Simulation summary

crystal; symmetry; method; result
sodium gallium chromium fluoride Na2GaCrF8; Cmmm, #65; r2SCAN+U; "field gradient Vzz (Na) -1.03 ×10²¹ V/m²; field gradient's asymmetry (Na) 0.69; quadrupole coupling size (Na) 2.59 MHz; highest NQR line (Na) 1.39 MHz; field gradient Vzz (Ga) -10.2 ×10²¹ V/m²; field gradient's asymmetry (Ga) 0.64"
RbAlBP2O8(OH); P21/c; r2SCAN; "field gradient Vzz (B) -0.24 ×10²¹ V/m²; field gradient's asymmetry (B) 0.11; quadrupole coupling size (B) 0.238 MHz; highest NQR line (B) 0.119 MHz"
Y4PSe3; I4/mmm, #139; r2SCAN; "field gradient Vzz (P) -2.13 ×10²¹ V/m²; field gradient's asymmetry (P) 0.00"
Cs2ZnP2Se6; P-1, #2; r2SCAN+rVV10; "field gradient Vzz (Zn) 2.37 ×10²¹ V/m²; field gradient's asymmetry (Zn) 0.27; quadrupole coupling size (Zn) 7.00 MHz; highest NQR line (Zn) 2.07 MHz"
rubidium cerium actinium sulfide Rb2CeAcS4; P2/m, #10; r2SCAN+rVV10; "field gradient Vzz (Ac) 16.8 ×10²¹ V/m²; field gradient's asymmetry (Ac) 0.31"
Ca-Cu-Ag compound Ca4CuAg3; Pmm2, #25; r2SCAN; "field gradient Vzz (Cu) -2.89 ×10²¹ V/m²; field gradient's asymmetry (Cu) 0.65; quadrupole coupling size (Cu) 15.4 MHz; highest NQR line (Cu) 8.22 MHz"
elpasolite Cs2NaYF6; -; r2SCAN; "field gradient Vzz (Cs) 0.00 ×10²¹ V/m²; field gradient Vzz (Na) 0.00 ×10²¹ V/m²; field gradient Vzz (Y) 0.00 ×10²¹ V/m²; field gradient Vzz (F) 1.09 ×10²¹ V/m²; field gradient's asymmetry (F) 0.00"
CaYRh4Sn2; P-6m2; r2SCAN; "field gradient Vzz (Ca) -2.82 ×10²¹ V/m²; field gradient's asymmetry (Ca) 0.00; quadrupole coupling size (Ca) 2.79 MHz; highest NQR line (Ca) 0.597 MHz; field gradient Vzz (Y) -6.97 ×10²¹ V/m²; field gradient's asymmetry (Y) 0.00"
La-Mg-Cu compound LaMg2Cu2; I4/mmm, #139; r2SCAN; "field gradient Vzz (La) 2.95 ×10²¹ V/m²; field gradient's asymmetry (La) 0.00; quadrupole coupling size (La) 14.7 MHz; highest NQR line (La) 3.15 MHz; field gradient Vzz (Mg) -0.86 ×10²¹ V/m²; field gradient's asymmetry (Mg) 0.00"
VCr2Rh9; P4/mmm; r2SCAN; "field gradient Vzz (V) 0.04 ×10²¹ V/m²; field gradient Vzz (Cr) 0.17 ×10²¹ V/m²; field gradient's asymmetry (Cr) 0.00; quadrupole coupling size (Cr) 0.623 MHz; highest NQR line (Cr) 0.312 MHz"
Ca-Pd-Ag compound Ca8PdAg2; Cm, #8; r2SCAN; "field gradient Vzz (Pd) -1.50 ×10²¹ V/m²; field gradient's asymmetry (Pd) 0.00; quadrupole coupling size (Pd) 24.0 MHz; highest NQR line (Pd) 7.19 MHz; field gradient Vzz (Ag) -6.34 ×10²¹ V/m²; field gradient's asymmetry (Ag) 0.72"
Zr-Pd-Zn compound Zr2PdZn6; P-3m1, #164; r2SCAN; "field gradient Vzz (Zr) 4.40 ×10²¹ V/m²; field gradient's asymmetry (Zr) 0.00; quadrupole coupling size (Zr) 18.7 MHz; highest NQR line (Zr) 5.62 MHz; field gradient Vzz (Pd) 2.36 ×10²¹ V/m²; field gradient's asymmetry (Pd) 0.00"